{"compound": "MnNbTa", "space_group": "Imma, #74", "method": "MACE-MPA-0 (machine-learned potential)", "lowest zone-center optical phonon frequency (negative if imaginary) [1/cm]": 74.60}
{"compound": "NbTiMoS6", "space_group": "P3m1", "method": "rVV10", "lowest zone-center optical phonon frequency (negative if imaginary) [1/cm]": 23.35}
{"compound": "CdHgMgTe3", "space_group": "Cm, #8", "method": "DFT (r2SCAN)", "calculated direct band gap [eV]": 1.125}
{"compound": "Cd2CuTi2Zr", "space_group": "I4/mmm, #139", "method": "DFT (r2SCAN)", "total magnetic moment per atom [μB/atom]": 0.50}